Q: What does TPSS give for SnGe2Si6C (space group No. 8) (remark: doubtful: it includes the strain energy of another functional's geometry)?
A: The energy of mixing from Ge3Si6C and Sn3Si6C in the Cm structure is -31.47 meV/atom.